Calculated properties

La2Pd2Zn3 (C2/m) by r2SCAN → energy of formation -0.63 eV per atom
Sr2RhCu (Amm2) by r2SCAN → plasma frequency 2.20 eV, rms Fermi velocity 3.73 ×10⁵ m/s, resistivity times mean free path 42.6 ×10⁻¹⁶ Ω m², lowest plasma frequency 1.78 eV, highest plasma frequency 2.50 eV, resistivity times mean free path along best axis 31.9 ×10⁻¹⁶ Ω m²
Co8Rh2Pt (C2/m) by r2SCAN → energy of formation -0.01 eV per atom
Li3Y3ZrSe8 (R-3m) by r2SCAN → field gradient Vzz (Li) 0.012 ×10²¹ V/m², field gradient's asymmetry (Li) 0.16, quadrupole coupling size (Li) 0.012 MHz, highest NQR line (Li) 0.006 MHz, field gradient Vzz (Y) 1.11 ×10²¹ V/m², field gradient's asymmetry (Y) 0.25
BaSrAuBi (F-43m) by r²SCAN+rVV10 → elastic constant (C11) 74.8 GPa, elastic constant (C12) 19.1 GPa, elastic constant (C44) 13.8 GPa
Zr6FeAg2 (P-62m) by r2SCAN → electrons per atom (filled shells, Zr 4d) 3.1, band centre from the Fermi level (filled shells, Zr 4d) -1.50 eV, electrons per atom (filled shells, Fe 3d) 6.9, band centre from the Fermi level (filled shells, Fe 3d) -2.02 eV, electrons per atom (filled shells, Ag 4d) 9.7, band centre from the Fermi level (filled shells, Ag 4d) -5.29 eV
FrRb4Au5 (P4/mmm) by r2SCAN → field gradient Vzz (Fr) -6.80 ×10²¹ V/m², field gradient's asymmetry (Fr) 0.00
Nb3C2 (R-3c) by r2SCAN → electrons per atom (filled shells, Nb 4d) 4.0, band centre from the Fermi level (filled shells, Nb 4d) -3.19 eV, electrons per atom (filled shells, C 2p) 3.2, band centre from the Fermi level (filled shells, C 2p) -4.30 eV
ScInS2 (P63/mmc) by HSE06 → calculated band gap 0.92 eV
CsYZnCl6 (P312) by r²SCAN+rVV10 → quadrupole coupling size (Cl) 11.1 MHz, highest NQR line (Cl) 6.33 MHz
Ti5CuBi3 (P63/mcm) by r2SCAN → reflectance (450 nm) 40 %, reflectance (550 nm) 48 %, reflectance (633 nm) 50 %, reflectance (650 nm) 50 %
TiPd6Cu (P4/mmm) by r2SCAN → elastic constant (C11) 283 GPa, elastic constant (C12) 106 GPa, elastic constant (C13) 166 GPa, elastic constant (C33) 234 GPa, elastic constant (C44) 100 GPa, elastic constant (C66) 34.5 GPa
K3EuSi3O8(OH)2 (Pnma) by r2SCAN → electron density of states mass 8.0 m_e, effective density of conduction states at 300 K 5.7e+20 per cm³, distance to the next conduction band of its spin 0.00 eV, distance to the conduction bottom of the other spin 3.78 eV, hole mass 12 m_e, hole density of states mass 8.0 m_e
CrPd4Pt3 (Immm) by r2SCAN → bulk modulus 208 GPa
SrPd4Ag2 (I4/mmm) by r2SCAN → absorption of a small sphere in water (400 to 700 nm) 20 μm²/μm³, absorption of a small sphere in water (700 to 1350 nm) 7.7 μm²/μm³
Ti6Bi2N (P-3m1) by r2SCAN → permittivity at 633 nm (ε1) 1.0, permittivity at 633 nm (ε2) 19